gaseous ZrCp2Me2⁺ (doublet, cation of: bis(cyclopentadienyl)dimethylzirconium) was studied in ωB97X-D3(BJ), where its Hirshfeld charge on the Zr atom equals 0.55 e, its least positive Hirshfeld charge on one cyclopentadienyl ligand equals 0.17 e, its most positive Hirshfeld charge on one cyclopentadienyl ligand equals 0.18 e, its least positive Hirshfeld charge on one methyl ligand equals -0.16 e, its most positive Hirshfeld charge on one methyl ligand equals 0.26 e and its Hirshfeld spin population on the Zr atom equals 0.13.
Within ωB97X-D3(BJ), gaseous ZrCpCl2 (name: dichloro(cyclopentadienyl)zirconium) is found to have a Hirshfeld charge on the Zr atom of 0.46 e, a Hirshfeld charge on the cyclopentadienyl ligand of 0.03 e, a Hirshfeld charge on each Cl atom of -0.24 e, a Hirshfeld spin population on the Zr atom of 0.86, a Hirshfeld spin population on the cyclopentadienyl ligand of 0.11 and a Hirshfeld spin population on each Cl atom of 0.01.
gaseous ZrH2 (name: zirconium dihydride) was studied in ωB97X-D3(BJ), where its Hirshfeld charge on the Zr atom equals 0.42 e, its Hirshfeld charge on each H atom equals -0.21 e, its Hirshfeld spin population on the Zr atom equals 1.98 and its Hirshfeld spin population on each H atom equals 0.01.
gaseous ZrH3⁺ (singlet, cation of: zirconium trihydride) was studied in ωB97X-D3(BJ), where its Hirshfeld charge on the Zr atom equals 1.29 e and its Hirshfeld charge on each H atom equals -0.10 e.
gaseous Zr(NMe2)(OH)3⁺ (doublet, cation of: (dimethylamido)trihydroxozirconium) was studied in ωB97X-D3(BJ), where its Hirshfeld charge on the Zr atom equals 0.97 e, its Hirshfeld charge on the dimethylamido ligand equals 0.47 e, its Hirshfeld charge on each hydroxo ligand equals -0.15 e, its Hirshfeld spin population on the Zr atom equals 0.03, its Hirshfeld spin population on the dimethylamido ligand equals 0.95 and its Hirshfeld spin population on each hydroxo ligand equals 0.01.
Within ωB97X-D3(BJ), gaseous Zr(SiCl3)Cl3⁻ (doublet, anion of: trichloro(trichlorosilyl)zirconium) is found to have a Hirshfeld charge on the Zr atom of 0.34 e, a Hirshfeld charge on the trichlorosilyl ligand of -0.48 e, a least positive Hirshfeld charge on one lone Cl on the central Zr of -0.31 e, a most positive Hirshfeld charge on one lone Cl on the central Zr of -0.27 e, a Hirshfeld spin population on the Zr atom of 0.77 and a Hirshfeld spin population on the trichlorosilyl ligand of 0.12.
gaseous Zr(O)H⁺ (singlet, cation of: hydridooxozirconium) was studied in ωB97X-D3(BJ), where its Hirshfeld charge on the Zr atom equals 1.43 e, its Hirshfeld charge on the O atom equals -0.32 e and its Hirshfeld charge on the H atom equals -0.11 e.
Within ωB97X-D3(BJ), gaseous Zr(OiPr)3⁺ (singlet, cation of: triisopropoxozirconium) is found to have a Hirshfeld charge on the Zr atom of 1.14 e and a Hirshfeld charge on each isopropoxo ligand of -0.05 e.
gaseous ZrCl2(NH2)2 (name: diamidodichlorozirconium) was studied in ωB97X-D3(BJ), where its Hirshfeld charge on the Zr atom equals 0.71 e, its Hirshfeld charge on each Cl atom equals -0.23 e and its Hirshfeld charge on each amido ligand equals -0.13 e.
gaseous Zr(MeCp)2Me (name: methylbis(methylcyclopentadienyl)zirconium) was studied in ωB97X-D3(BJ), where its Hirshfeld charge on the Zr atom equals 0.38 e, its Hirshfeld charge on each methylcyclopentadienyl ligand equals -0.06 e, its Hirshfeld charge on the methyl ligand equals -0.27 e, its Hirshfeld spin population on the Zr atom equals 0.75, its Hirshfeld spin population on each methylcyclopentadienyl ligand equals 0.12 and its Hirshfeld spin population on the methyl ligand equals 0.02.
gaseous ZrCl2(OMe) (name: dichloro(methoxo)zirconium) was studied in ωB97X-D3(BJ), where its Hirshfeld charge on the Zr atom equals 0.62 e, its Hirshfeld charge on each Cl atom equals -0.23 e, its Hirshfeld charge on the methoxo ligand equals -0.15 e, its Hirshfeld spin population on the Zr atom equals 0.96, its Hirshfeld spin population on each Cl atom equals 0.01 and its Hirshfeld spin population on the methoxo ligand equals 0.01.
gaseous ZrOF2 (name: difluorooxozirconium) was studied in ωB97X-D3(BJ), where its Hirshfeld charge on the Zr atom equals 1.10 e, its Hirshfeld charge on the O atom equals -0.48 e and its Hirshfeld charge on each F atom equals -0.31 e.